Computed values

r2SCAN+rVV10 predicts that CuRhBr6 [C2/m, #12] has a shortest Cu–Br bond length of 2.40 Å and a shortest Rh–Br bond length of 2.45 Å.

r2SCAN predicts that CrAl2 [Pnma, #62] has a shortest Cr–Al bond length of 2.67 Å and a NN Al–Al separation of 2.71 Å.

r2SCAN predicts that La9B3C6Br5 [Pmmn] has a shortest B–C bond length of 1.48 Å, a shortest La–C bond length of 2.43 Å, a shortest La–B bond length of 2.64 Å and a shortest La–Br bond length of 3.13 Å.

r2SCAN+rVV10 gives orthorhombic germanium disulphide [Fdd2, #43] a shortest Ge–S bond length of 2.22 Å.

r2SCAN+rVV10 predicts that CsRb5H6 [C2/m, #12] has a shortest Rb–H bond length of 2.91 Å and a shortest Cs–H bond length of 3.09 Å.

r2SCAN gives UB2C [R-3m, #166] a shortest B–C bond length of 1.50 Å and a shortest U–C bond length of 2.46 Å.

r2SCAN+rVV10 predicts that Na8As2Po [Immm] has a NN Na–Na separation of 2.91 Å, a shortest Na–As bond length of 2.97 Å and a shortest Na–Po bond length of 3.22 Å.

r2SCAN predicts that MgZn6Ga2 [Immm, #71] has a NN Zn–Zn separation of 2.51 Å, a shortest Zn–Ga bond length of 2.61 Å and a shortest Mg–Zn bond length of 2.88 Å.

r2SCAN gives Y3AsS6 [Cmc21, #36] a shortest As–S bond length of 2.27 Å and a shortest Y–S bond length of 2.70 Å.

r2SCAN predicts that BaCu2Sn2 [P4/nmm, #129] has a shortest Cu–Sn bond length of 2.66 Å and a shortest Ba–Cu bond length of 3.52 Å.

r2SCAN predicts that Sc12Co6Pt [Im-3, #204] has a NN Co–Co separation of 2.15 Å, a shortest Sc–Co bond length of 2.49 Å and a shortest Sc–Pt bond length of 3.10 Å.

r2SCAN+rVV10 gives Fr2SnAs2S6 [P-3m1] a shortest As–S bond length of 2.25 Å, a shortest Sn–S bond length of 2.58 Å and a shortest Fr–As bond length of 3.68 Å.

r2SCAN+rVV10 gives Rb2CeBr4F2 [C2/m, #12] a shortest Ce–F bond length of 2.09 Å, a shortest Ce–Br bond length of 2.82 Å and a shortest Rb–F bond length of 2.87 Å.

r2SCAN+rVV10 gives Tl3La2CeTe6 [C2/m, #12] a shortest Ce–Te bond length of 3.20 Å, a shortest La–Te bond length of 3.23 Å and a shortest Tl–Te bond length of 3.46 Å.

r2SCAN+U predicts that Mn2InTaO6 [R3, #146] has a shortest Ta–O bond length of 1.95 Å, a shortest Mn–O bond length of 2.09 Å and a shortest In–O bond length of 2.11 Å.

r2SCAN predicts that Ba3Zn2In3 [Cmcm, #63] has a shortest Zn–In bond length of 2.80 Å, a shortest Ba–In bond length of 3.48 Å and a shortest Ba–Zn bond length of 3.48 Å.

r2SCAN+rVV10 gives KNa2At3 [I4/mmm, #139] a shortest Na–At bond length of 3.26 Å and a shortest K–At bond length of 3.42 Å.

r2SCAN+rVV10 predicts that strontium tetrachloroaluminate [I41/acd, #142] has a shortest Al–Cl bond length of 2.14 Å and a shortest Sr–Cl bond length of 3.00 Å.

r2SCAN predicts that Fe7Co2 [P-3m1, #164] has a shortest Fe–Co bond length of 2.43 Å and a NN Fe–Fe separation of 2.43 Å.

r2SCAN+rVV10 predicts that Cu2MgSnTe4 [I-42m, #121] has a shortest Cu–Te bond length of 2.57 Å, a shortest Mg–Te bond length of 2.79 Å and a shortest Sn–Te bond length of 2.79 Å.

r2SCAN predicts that Mn2FeGa [Imm2, #44] has a shortest Mn–Fe bond length of 2.54 Å, a shortest Fe–Ga bond length of 2.57 Å and a NN Mn–Mn separation of 2.57 Å.

r2SCAN gives YSc2Ir [Pnma, #62] a shortest Sc–Ir bond length of 2.67 Å and a shortest Y–Ir bond length of 2.73 Å.

r2SCAN+rVV10 gives Cs6BaO4 [P63mc, #186] a shortest Ba–O bond length of 2.46 Å and a shortest Cs–O bond length of 2.82 Å.

r2SCAN+rVV10 gives Na3MnTi2Te6 [C2/m, #12] a shortest Ti–Te bond length of 2.75 Å, a shortest Mn–Te bond length of 2.84 Å and a shortest Na–Te bond length of 3.08 Å.